Calculated properties

2H-WSe2 (space group P63/mmc), vacancy of Se next to a vacancy of W, 2H polytype, at the measured lattice, charge 0, atom: Se with 3 W at 2.45 to 2.56 Å, 3.2 Å from the defect; HSE06 ΔSCF on r2SCAN geometries (remark: such values missed their lab check, which had only other elements); core-level Se 3d binding-energy shift (relative to the perfect crystal): 0.24 eV
amorphous Si₃N₄ surface with 4.3 NH₂ nm⁻² and 4.3 NH nm⁻², reaction N-H* + PH3 → N-PH2* + H2, A = 1.16 nm², P = 10 Pa; transition-state theory on rev-vdW-DF2//r2SCAN+rVV10 (remark: this method missed its lab check on sticking probabilities; its edge-sharing tetrahedra may be unusually reactive; one patch of a glass that a learned potential made; the slab has a lower form); log10 of the net rate per site in s⁻¹, ignoring competing reactions (150 °C): -22.9; log10 of the net rate per site in s⁻¹, ignoring competing reactions (250 °C): -18.5; log10 of the net rate per site in s⁻¹, ignoring competing reactions (350 °C): -15.4; log10 of the net rate per site in s⁻¹, ignoring competing reactions (450 °C): -13.2
gas-phase reaction LaCp2(SiMe3) → LaCp2 + SiMe3; PBE0-D3(BJ) (remark: not checked against measurements); bond dissociation enthalpy at 298 K: 218.5 kJ/mol; reaction entropy at 298 K and 1 bar: 166 J/(mol K)
amorphous-phase Ga₂O₃, O atom (bonded to 3 Ga; 3.95 Å from the defect) (the higher in coupling of 2 such) at an O vacancy holding one H (charge +1; as H on metal; the missing O was bonded to 4 Ga; nearest metals Ga at 1.8 Å, Ga at 2.1 Å, Ga at 2.2 Å, Ga at 2.3 Å and Ga at 3.4 Å); HSE06 on r2SCAN geometries (remark: such values missed their lab check; a learned potential made the glass); quadrupole coupling C_Q of ¹⁷O: 6.25 MHz
first intermediate in the aqueous cleavage of the Si-O bond of SiF3-OSi(CH3)3 (a cluster model of a silylated oxide or low-k film) by HF, 3 further explicit waters, etchant at 1 mol/L, associative path; at this point: adduct; ωB97M-V/SMD//B3LYP-D4; Si-O Wiberg bond order (bond to the leaving group): 0.69; intrinsic atomic orbital charge on the central Si: 2.04 e; intrinsic atomic orbital charge on the leaving O: -1.00 e
tetragonal (P42/nmc) HfO2 with Sr on 6.25% of the cation sites and compensating vacancies on 3.12% of the O sites, clamped to the polar phase's (001) plane at 0% biaxial strain, in its own lowest orientation, one quasi-random Hf30Sr2O62 cell; r2SCAN+rVV10 (remark: not checked against measurements; the tetragonal cell is distorted, and is tetragonal only on average); mean optical permittivity: 4.62
amorphous In-Ga-Zn oxide (In:Ga:Zn = 2:3:1), Ga atom (bonded to 4 O at 1.81 to 1.90 Å) (the higher in coupling of 2 such), defect-free, quenched sample 2; LAK on r2SCAN geometries (remark: such values missed their lab check; a learned potential made the glass); quadrupole coupling C_Q of ⁷¹Ga: 19.4 MHz
Ir (space group Fm3̄m), freestanding 1.16-nm-thick (100)-oriented thin film, 6 layers of atoms, upper face decorated with ordered fluorine adatoms at an areal density of 6.7 nm⁻²; RPBE on rescaled r2SCAN geometries (remark: this method missed its lab check on elements' work functions); work function (mean of the top and bottom faces): 5.78 eV
Si(111) with a monolayer of H in on-top sites (one per top-layer Si), recoil ejection of SiH from the surface, kick 25° from the outward normal at a random open azimuth to the group SiH as a whole, which has 3 Si-Si bonds to the surface and whose Si lies 1.50 Å below the highest atom, 1.15 nm² cell at 0 K; r2SCAN+rVV10 on r2SCAN geometries (remark: the same calculation in r2SCAN missed its lab check on differences between elements' cohesive energies); frozen-atom removal energy (to take neutral SiH far away with every atom frozen): 7.11 eV
gaseous MoCl3(NH2)2; PBE0-D3(BJ); shortest Mo-Cl distance (centre to ligand): 2.241 Å; longest Mo-Cl distance (centre to ligand): 2.305 Å; Mo-N distance (centre to ligand): 1.911 Å; intrinsic atomic orbital charge on the central Mo: 1.38 e; Bader charge on the central Mo: 2.22 e
zinc-blende InP (space group F-43m), interstitial Ni; r2SCAN+rVV10 with HSE06 band edges (remark: a lower state may be missing; such peaks were too low in GaN); emission peak if radiative (electron capture at charge +1): 0.60 eV
clean Cu(111), reaction C2H3O2* + H2O → AcOH + OH* at a full inhibitor layer of acetic acid (bound by AcOH → C2H3O2* + ½ H2; 6.7 per nm²), A = 1.48 nm², P = 10 Pa; transition-state theory on rev-vdW-DF2//r2SCAN+rVV10 (remark: r2SCAN+rVV10 missed its lab check on layers' densities and losses); log10 of the reverse rate constant in s⁻¹ (250 °C): 8.6; Arrhenius activation energy of desorption of the gaseous product (250 °C): 0.79 eV; log10 of the rate constant of desorption of the gaseous product in s⁻¹ (250 °C): 11.3; log10 of the reaction probability per collision (250 °C): -6.3